First-principles data

1. ZrPtSe3Te (P3m1), neutral Se-on-Pt antisite, 24-atom cell, from the pure elements: rev-vdW-DF2 defect formation energy 1.49 eV
2. 6H-SiC (P63mc), neutral O interstitial, 48-atom cell, C-rich: RPBE (remark: doubtful: it includes the strain energy of another functional's geometry) defect formation energy 1.70 eV
3. ordered Ga$_{0.375}$Al$_{0.625}$Sb (Cm), neutral Al vacancy (V$_{\mathrm{Al}}$) (site 3 of 4), 32-atom cell, from the pure elements: r²SCAN (remark: doubtful) defect formation energy 2.66 eV
4. Mo$_{2}$W$_{2}$TaC$_{5}$ (P3m1), neutral W vacancy (V$_{\mathrm{W}}$) (site 1 of 2), 40-atom cell, from the pure elements: MACE-MPA-0 (machine-learned potential) defect formation energy 4.50 eV
5. ordered CuIn$_{0.75}$Ga$_{0.25}$O$_{2}$ (P$\bar{3}$m1), neutral In vacancy (V$_{\mathrm{In}}$) (site 2 of 2), 48-atom cell, from the pure elements: PET-OMat-S (machine-learned potential) defect formation energy 5.83 eV
6. CdSn5S6 (Pm), neutral Cd-on-Sn antisite (site 3 of 5), 24-atom cell, from the pure elements: optB86b-vdW (remark: doubtful: it includes the strain energy of another functional's geometry) defect formation energy 0.50 eV
7. In2Ga3AlP6 (P3m1), neutral Ga vacancy (site 3 of 3), 36-atom cell, from the pure elements: RPBE+D3 (remark: doubtful: it includes the strain energy of another functional's geometry) defect formation energy 4.30 eV
8. Cu2NF (P-4m2), neutral Cu vacancy, 32-atom cell, from the pure elements: PBE+rVV10L (remark: doubtful: it includes the strain energy of another functional's geometry) defect formation energy 1.30 eV
9. NaCl-type tin monotelluride, neutral Te vacancy (V$_{\mathrm{Te}}$), 32-atom cell, Sn-rich: PBE defect formation energy 1.22 eV
10. GeSi$_{3}$C$_{3}$Sn (P3m1), neutral Si vacancy (V$_{\mathrm{Si}}$) (next to 4 C), 32-atom cell, from the pure elements: LAK (remark: doubtful: it includes the strain energy of another functional's geometry) defect formation energy 3.79 eV
11. GeSi7 (P-43m), neutral Ge interstitial, 32-atom cell, Ge-rich: r²SCAN (remark: doubtful: it includes the strain energy of another functional's geometry) defect formation energy 4.39 eV
12. MoNbSe$_{2}$Te$_{2}$ (P$\bar{6}$m2), neutral Mo vacancy (V$_{\mathrm{Mo}}$), 24-atom cell, from the pure elements: PBE+rVV10L (remark: doubtful: it includes the strain energy of another functional's geometry) defect formation energy 2.82 eV
13. willemite-II trisilicon tetranitride, neutral Si vacancy (V$_{\mathrm{Si}}$), 28-atom cell, Si-rich: PBE defect formation energy 10.08 eV
14. CaMg2As2 (P-3m1), neutral H interstitial, 30-atom cell, from the pure elements: PBE defect formation energy 1.45 eV
15. Ti$_{2}$TaBa$_{3}$O$_{9}$ (P$\bar{3}$m1), neutral Ba vacancy (V$_{\mathrm{Ba}}$) (site 1 of 2), 30-atom cell, from the pure elements: PBEsol (remark: doubtful: it includes the strain energy of another functional's geometry) defect formation energy 4.89 eV
16. WNbS$_{4}$, neutral S vacancy (V$_{\mathrm{S}}$) (next to 2 Nb and 1 W) in a sheet, 36-atom cell, from the pure elements: LDA defect formation energy 3.09 eV
17. YLuSe2F2 (R-3m, #166), neutral F vacancy defect, 24-atom supercell, referenced to the pure elements: optB88-vdW (remark: doubtful: it includes the strain energy of another functional's geometry) defect formation energy 5.91 eV
18. NbSeTe (P3m1), neutral Se vacancy (V$_{\mathrm{Se}}$) (site 3 of 4), 36-atom cell, from the pure elements: rev-vdW-DF2 (remark: doubtful: it includes the strain energy of another functional's geometry) defect formation energy 2.58 eV
19. PbSiC2 (P3m1), neutral Pb-on-Si antisite (site 1 of 2), 32-atom cell, from the pure elements: PBE (remark: doubtful: it includes the strain energy of another functional's geometry) defect formation energy 3.16 eV
20. ordered CdAs$_{0.5}$P$_{1.5}$ (C2), neutral interstitial H atom (H$_{\mathrm{i}}$), 24-atom cell, from the pure elements: PBE (remark: doubtful: it includes the strain energy of another functional's geometry) defect formation energy 1.30 eV
21. ordered W$_{0.25}$Mo$_{0.75}$Se$_{2}$ (P$\bar{6}$m2), neutral Se vacancy (V$_{\mathrm{Se}}$) (site 1 of 4), 36-atom cell, from the pure elements: PET-OMat-S (machine-learned potential) (remark: doubtful: it includes the strain energy of another functional's geometry) defect formation energy 3.01 eV
22. ordered Cd$_{0.2}$Hg$_{0.4}$Zn$_{0.4}$Te (Cm), neutral Zn vacancy (V$_{\mathrm{Zn}}$) (site 1 of 2), 30-atom cell, from the pure elements: PBE+D4 (remark: doubtful: it includes the strain energy of another functional's geometry) defect formation energy 1.36 eV
23. LuNi$_{2}$B$_{2}$C (lutetium nickel borocarbide) (I4/mmm), neutral C vacancy (V$_{\mathrm{C}}$), 30-atom cell, from the pure elements: PET-MAD-S 1.6 (machine-learned potential) defect formation energy 1.11 eV
24. anti-CdI2-type ditantalum carbide, neutral C interstitial (C$_{\mathrm{i}}$), under -1.5% of biaxial strain in the (0001) plane, 27-atom cell, C-rich: PET-OMAD-S (machine-learned potential) defect formation energy -0.51 eV